First-principles data

At the RPBE//rev-vdW-DF2 level, the reaction Ni(CH2CHCH2)(Cp)* → Ni(cyclo[CCHCHCHCH])(CH2CHCH2)* + H* on Ni-terminated δ-Ni2Si(100) (axes b < a < c) precovered with 7.6 H per nm² (1.05 nm² cell) (remark: the layer rearranges into a higher form than its reference, and a lower one may exist; DFT didn't follow the whole path; it binds differently on the clean surface) shows a transition-state energy relative to that on the clean surface, both referenced to the gas phase of 1.30 eV.